Crystal  System  Method  Remark  Result
amorphous HfO₂ film surface with an areal OH density of 6.7/nm²  reaction OH* + toluidine → C7H8N* + H2O (toluidine = p-toluidine), 1.19 nm² cell, gas at 10 Pa  transition-state theory on optB88-vdW//r²SCAN+rVV10  r2SCAN+rVV10 missed its lab check on sticking probabilities; one patch of a glass that a learned potential made  log10 of the back-reaction rate constant in s⁻¹ at 250 °C 12.9; log10 of the reaction probability at 250 °C -6.1
W(110) (clean surface)  reaction Hf(MeCp)2Me(OMe) → C14H19HfO* + H* (by C-H scission; Hf(MeCp)2Me(OMe) = methoxo(methyl)bis(methylcyclopentadienyl)hafnium) at a full inhibitor layer of butanethiol (bound by BuSH → C4H9S* + ½ H2; 6.1 per nm²), less one molecule per cell,, 1.48 nm² cell, gas at 10 Pa  transition-state theory on r²SCAN+rVV10  not checked against measurements; an unconfirmed saddle; assumes that the H is carried off; the reference layer relaxed to a lower form; with estimated vibrations  base-10 logarithm of the per-site net rate in s⁻¹ at 150 °C, assuming no competing reactions -20.4; base-10 logarithm of the per-site net rate in s⁻¹ at 250 °C, assuming no competing reactions -17.3; base-10 logarithm of the per-site net rate in s⁻¹ at 350 °C, assuming no competing reactions -15.2
clean TiN(100)  reaction Co(CO)3(NO) → O* + C3CoNO3* at a full inhibitor layer of butanethiol (bound by BuSH → C4H9S* + ½ H2; 5.6 per nm²), 1.78 nm² cell  rev-vdW-DF2//r²SCAN+rVV10  not checked against measurements; the inhibitors move aside, over an unknown barrier; the reference layer relaxed to a lower form  ΔE_r for forming the adsorbed products from the non-interacting reactants 1.28 eV
amorphous SiO₂ film surface with an areal OH density of 4.1/nm²  reaction Ru(tmm)(CO)3 → Ru(tmm)(CO)2* + CO (Ru(tmm)(CO)3 = tricarbonyl(trimethylenemethane)ruthenium) at a full inhibitor layer of (dimethylamino)dimethyl(octyl)silane (bound by SiMe2(nOct)(NMe2) + H* → SiC10H23* + C2H7N; 2.8 per nm²), less one molecule per cell,, 1.45 nm² cell, gas at 10 Pa  transition-state theory on HSE06-D3(BJ)//r²SCAN+rVV10  not checked against measurements; an unconfirmed saddle; one patch of a glass that a learned potential made; the reference layer relaxed to a lower form; the separated products may be too high; the slab has a lower form; with estimated vibrations  base-10 logarithm of the per-site net rate in s⁻¹ at 150 °C, assuming no competing reactions -17.0; base-10 logarithm of the per-site net rate in s⁻¹ at 250 °C, assuming no competing reactions -14.1; base-10 logarithm of the per-site net rate in s⁻¹ at 350 °C, assuming no competing reactions -12.1
(0001) face of ruthenium with atomic oxygen adsorbed in one of every four hcp hollows (2×2 periodicity)  bis(ethylcyclopentadienyl)ruthenium adsorbed on a full inhibitor layer of aniline (bound by aniline → C6H6N* + ½ H2; 4.0 per nm²), 1.76 nm² cell, gas at 10 Pa  transition-state theory on optB88-vdW//r²SCAN+rVV10  not checked against measurements; with estimated vibrations  log10 θ_mol,eq (fractional, non-reactive) at 250 °C -7.0
bare Cu(111)  reaction [C4H9S]* + Ru(EtCp)(dmpd) → dmpd* + [C4H9S]Ru(EtCp) (Ru(EtCp)(dmpd) = (2,4-dimethylpentadienyl)(ethylcyclopentadienyl)ruthenium) at a full inhibitor layer of butanethiol (bound by BuSH → C4H9S* + ½ H2; 6.1 per nm²), less one molecule per cell,, 1.48 nm² cell, gas at 10 Pa  transition-state theory on r²SCAN+rVV10  not checked against measurements; an inhibitor lifts off the surface, over an unknown barrier; from a constrained structure, not a true saddle; its electronic state is in doubt; with estimated vibrations  log10(A / s⁻¹) for the reaction from the adsorbed state at 250 °C 14.1; log10 of the rate constant from the adsorbed state in s⁻¹ at 250 °C -33.9